At the r²SCAN+rVV10 level, a surface Ru atom (bonded to 6 Al and 4 Ru, and to Cl of the adsorbate; 0.1 Å above the adsorbate-free surface's top heavy atom; one of 4 alike) beside intact adsorbed WCl6 on bare RuAl(110) (coverage 1.00 per nm²) (remark: at best metastable, as a reacted form is lower) shows a smallest bond length d(Ru–Al) of 2.55 Å, a Ru-Al bond length (max) of 2.64 Å, a shortest Ru–Ru bond length of 2.89 Å, a d_max(Ru–Ru) of 3.05 Å and a length of the Ru-Cl bond to the adsorbed species of 2.58 Å.